[DD-r²SCAN] cubic gallium(III) phosphide, W incorporated on the Ga sublattice, spin magnetic moments of 2 and 1 μB in charge states +1 and 0, respectively: transition level above valence band (+1/0) = 1.12 eV, transition level below conduction band (+1/0) = 1.24 eV
[scalar-relativistic r²SCAN] an isolated pair of neutral Cr and Hf atoms, lowest electronic state found, the interaction energy over the bare nuclei's repulsion (remark: not checked against measurements; lacks spin-orbit coupling, which matters here): screening function (1 Å apart) = 0.00480, screening function (1.1 Å apart) = 0.00312, screening function (1.2 Å apart) = 0.00201, screening function (1.3 Å apart) = 0.00126, screening function (1.4 Å apart) = 0.000765, screening function (1.5 Å apart) = 0.000424
[B2GP-PLYP-D3(BJ)//ωB97X-D3(BJ)] the gas-phase dissociative electron attachment e⁻ + SiF2(OH)2 → SiF(OH)2 + F⁻ (remark: not checked against measurements): thermochemical threshold energy at 0 K = 3.63 eV
[harmonic transition-state theory on optB88-vdW//rev-vdW-DF2] CH4* → CH3* + H* step on ruthenium/silicon-terminated CsCl-type RuSi(110) (remark: the same calculation in rev-vdW-DF2 missed its lab check on barriers): log10 of the forward rate constant in s⁻¹ (200 °C) = -0.2, log10 of the forward rate constant in s⁻¹ (300 °C) = 1.7, log10 of the forward rate constant in s⁻¹ (400 °C) = 3.0, log10 of the backward rate constant in s⁻¹ (300 °C, per site at unit coverages) = 7.9, log10 of the reaction probability per collision from the gas (300 °C) = -9.5
[r²SCAN+rVV10] 2-atom Rh cluster on bare Si0.5Ge0.5(100), with buckled dimers (p(2×2)), best structure found, including reacted configurations (remark: this method missed its lab check; an atom lies within the surface; includes the cost of raising sunken adatoms to the surface; it reacts with the surface, and a lower structure may well be missing): binding energy per atom against isolated adatoms (positive if bound) = 0.09 eV
[PBE0-D3(BJ)//ωB97X-D3(BJ)] the gas-phase dissociation Ru(OH)2 → Ru(OH) + OH (remark: not checked against measurements): bond dissociation energy at 0 K = 3.94 eV
[rev-vdW-DF2//r²SCAN+rVV10] MoCl5 adsorbed on α-quartz SiO2(0001) with 9.7 × 10¹⁴ geminal silanols per cm², molecularly adsorbed at 0.70 per nm² (remark: the same calculation in r2SCAN+rVV10 missed its lab check): adsorption energy (negative if bound) = -0.67 eV
[r²SCAN + T-matrix and Boltzmann transport] cubic gallium antimonide, B incorporated on the Sb sublattice, 1×10²⁰ cm⁻³ of defects in the -2 charge state, neglecting phonon-carrier scattering (remark: this method missed its lab check on dopants that give free carriers): mean phonon-defect scattering rate from the mass change alone (0.5 THz) = 0.044 ns⁻¹, mean phonon-defect scattering rate from the mass change alone (1 THz) = 0.75 ns⁻¹, mean phonon-defect scattering rate from the mass change alone (1.5 THz) = 6.5 ns⁻¹, mean phonon-defect scattering rate from the mass change alone (2 THz) = 30 ns⁻¹, mean phonon-defect scattering rate from the mass change alone (3 THz) = 23 ns⁻¹
[LAK on r²SCAN geometries] InGaZnO4 in a low-density amorphous state at 4.75 g/cm³, O atom (bonded to 2 In, 1 Ga and 1 Zn; to 1 In, 1 Ga and 1 Zn without the defect; 3.83 Å from the defect) at interstitial H (charge +1; as a hydroxyl; nearest metals Ga at 2.5 Å, Ga at 2.7 Å, In at 2.8 Å, Ga at 3.3 Å and Ga at 3.9 Å) (remark: such values missed their lab check; a learned potential made the glass; includes a lasting rearrangement of the glass): quadrupole coupling C_Q of ¹⁷O = -2.64 MHz
[PBE0-D3(BJ)//ωB97X-D3(BJ)] the gas-phase dissociation Se(OH)(OMe) → Se(OMe) + OH (remark: not checked against measurements): bond dissociation energy at 0 K = 2.79 eV
[rev-vdW-DF2] CH3C adlayer on the Mo(111) surface, lateral cell area: 1.2 nm²: work function (8.3 per nm²) = 3.18 eV, mean Bader charge per adsorbate (8.3 per nm²) = -0.92 e
[dielectric-dependent r²SCAN hybrid on r²SCAN geometries] silicon carbide (P6_3mc, No. 186), Ga_Si at a 30° Si-core Shockley partial on the (0001) basal plane, 4H polytype, Burgers vector 1/3⟨1-100⟩, line along ⟨11-20⟩, glide plane (0001), core structure: glide set, with its core atoms paired along the line, one defect per 12.3 Å of line (remark: the same calculation in r2SCAN missed its lab check in Si): binding energy to the dislocation (positive if they attract, charge -1) = 0.32 eV